Simulation summary

Calculations on PF* dissociation to F* and P* on the Ru(0001) surface with harmonic transition-state theory on rev-vdW-DF2 (remark: this method missed its lab check on barriers) yield a log10 of the forward rate constant in s⁻¹ at 200 °C of 4.0, a log10 of the forward rate constant in s⁻¹ at 300 °C of 5.6, a log10 of the forward rate constant in s⁻¹ at 400 °C of 6.7 and a log10 k_b (s⁻¹ per site, unit coverages) at 300 °C of 5.7. With harmonic transition-state theory on optB88-vdW//rev-vdW-DF2, we obtain for the H-transfer step from adsorbed BH₃ to the Mo(321) surface, BH₃* → BH₂* + H* (remark: the same calculation in rev-vdW-DF2 missed its lab check on barriers) a log10 of the forward rate constant in s⁻¹ at 200 °C of 13.0, a log10 of the forward rate constant in s⁻¹ at 300 °C of 13.0, a log10 of the forward rate constant in s⁻¹ at 400 °C of 13.1, a log10 k_b (s⁻¹ per site, unit coverages) at 300 °C of 7.0 and a reactive sticking coefficient at 300 °C (log10) of 0.0. Calculations on the H-transfer step from adsorbed CH₃NH to the Rh(111) surface, CH₃NH* → CH₂NH* + H* with harmonic transition-state theory on optB88-vdW//rev-vdW-DF2 (remark: the same calculation in rev-vdW-DF2 missed its lab check on barriers) yield a log10 of the forward rate constant in s⁻¹ at 200 °C of 6.8, a log10 of the forward rate constant in s⁻¹ at 300 °C of 7.8, a log10 of the forward rate constant in s⁻¹ at 400 °C of 8.5 and a log10 k_b (s⁻¹ per site, unit coverages) at 300 °C of 6.6.